Calculated properties

compound; theory; remark; activation energy (E_a) relative to the adsorbed reactant state [eV]
B–Cl bond cleavage in adsorbed BCl on Ru(0001), leaving B* and Cl*; optB88-vdW//rev-vdW-DF2; the same calculation in rev-vdW-DF2 missed its lab check; 0.67
the reaction BHF* → BF* + H* on Mo(321); r²SCAN+rVV10//rev-vdW-DF2; the same calculation in rev-vdW-DF2 missed its lab check; 0.15